## anatase TiO2:Lu (2 Lu replacing Ti, 1 O vacancy, 8-formula-unit cell), lowest-energy config. found, stress = 0, SG P1, ideal anatase axes, a ≤ b, single domain, const. strain, T = 0 K
GGA-PBEsol results
remark: the same calculation in r2SCAN+rVV10 missed its lab check; the anatase cell is probably only metastable; the anatase cell is partly reconstructed
ΔD/(ε_0 ΔE) along b between E = ±1 MV/cm: 23.4
polarization change ΔP along b under a field of 1 MV/cm applied in the stiffer sense: 1.93 μC cm⁻²
volumetric capacitive energy density at 1 MV cm⁻¹ along b, for the field sign giving the smaller induced polarization: 0.96 J/cm³
induced dipole moment per unit volume at 1 MV/cm along the dielectrically softer sense of b: 2.04 μC cm⁻²
ESD at 1 MV/cm along b (softer bias polarity): 1.03 J/cm³

## RhF3* on Al/Rh-terminated RhAl(110)
r2SCAN+rVV10//rev-vdW-DF2 results
remark: the same calculation in rev-vdW-DF2 missed its lab check on binding energies; some starts fell apart, so it may be short-lived
free energy of adsorption with harmonic vibrational contributions at 200 °C and 10 Pa: -3.70 eV
free energy of adsorption with harmonic vibrational contributions at 300 °C and 10 Pa: -3.41 eV
free energy of adsorption with harmonic vibrational contributions at 400 °C and 10 Pa: -3.13 eV